* NaH$_{2}$N (Pmmn, orthorhombic): r²SCAN+D4 calculated bandgap energy 2.70 eV
* Rb$_{4}$HI$_{2}$Cl (Cmmm, orthorhombic): AM05 calculated bandgap energy 3.10 eV
* Ta$_{2}$NbGe$_{6}$ (C222, orthorhombic): vdW-DF3-opt2 calculated bandgap energy 0.00 eV
* Al4GaN5 (Immm): DFT-HSE06 calculated bandgap energy 4.61 eV